DFT results

orthorhombic AgAlSeTe (space group I2_12_12_1, #24) was studied in BEEF-vdW, where its calculated energy band gap equals 1.14 eV.
Within TASK, KAuSe2O8 (space group P-1) is found to have a calculated energy band gap of 2.69 eV.
tetragonal indium aluminum phosphide InAl2P3 (space group I-4m2, #119) (biaxial ε_∥ = +1%, (001) plane) was studied in HSE, where its calculated energy band gap equals 2.31 eV.
Within r2SCAN+D4, Cd3S2Te (space group I-4m2) is found to have a calculated energy band gap of 1.02 eV.
HgIn2Se2Te2 (space group C2) was studied in GW (G₀W₀@HSE06), where its calculated energy band gap equals 1.45 eV.
ScZrNi4Ga2 (space group P-6m2) (on the lattice of LaZrNi4Ga2) was studied in LDA, where its calculated energy band gap equals 0.00 eV.
MnPbO3 (space group R-3) was studied in HSE (remark: doubtful: it relaxed to a cell whose proportions differ from the given one's by over 8%), where its calculated energy band gap equals 3.12 eV.
Within r²SCAN, orthorhombic Ga2AlPBi2 (space group Imm2, #44) is found to have a calculated energy band gap of 0.00 eV.